DFT results

crystal	case	method	min. Ti bond length (most stable DW site) [Å]	AIM charge of Ti (Bader partitioning) at its optimal site at the domain wall [e]	min. Ti bond length (preferred domain) [Å]	Bader partial charge of the titanium atom in its preferred domain [e]
Ti dopant on the Hf site at the 180° (100) domain wall in orthorhombic Pca2_1 HfO2	with the tetragonal pattern reversed and the polar layers in register, charge 0, defect at (0, 0, 0) of the non-polar parent's cell, one defect per 51 Å² of wall	r²SCAN+rVV10	1.85	2.34	1.86	2.36
Ti replacing Zn at the 180° (21-30) DW in wurtzite-phase ZnO	an IDB* with a kink every 2½ cells, whose step moves those kinks, charge +2, one defect per 89 Å² of wall	r²SCAN+rVV10	1.83	2.23	1.84	2.23